First-principles data

| Compound | Case | Functional | net spin moment inside the atomic spheres of the SiO at 80.94 fs [μB] | net spin moment inside the atomic spheres of the SiO at 103.4 fs [μB] | net spin moment inside the atomic spheres of the SiO at 125.9 fs [μB] |
|---|---|---|---|---|---|
| H-capped Si0.5Ge0.5(100)-(2×1) surface (one H per dimer atom) to which 6.5 O per nm² have been added | recoil ejection of SiO from the surface, kick along the outward normal to the group SiO as a whole with ligands that it shared with its neighbours, which has 1 Si-Ge, 2 Si-O and 1 O-Si bonds to the surface and whose Si lies 2.45 Å below the highest atom, 1.22 nm² cell at 0 K, one trajectory after a recoil of 17.73 eV | r2SCAN molecular dynamics | 0.00 | 0.00 | 0.00 |